DFT (PBEsol) predicts that orthorhombic Si2Mo2CN in Cmmm has a density of 6.571 g/cm³, a mean distance to the nearest neighbour of 1.966 Å, a lattice constant a of 6.689 Å, a lattice constant b of 7.038 Å, a lattice constant c of 2.943 Å and a mean distance from the Si site to its 3 nearest neighbours of 2.005 Å.
DFT (PBEsol) gives tetragonal HfGeSi4N8 in I-4 (uniaxially strained by +1.5% along [001]) (remark: doubtful) a hole mass (harmonic mean over directions) of 2.078 m_e.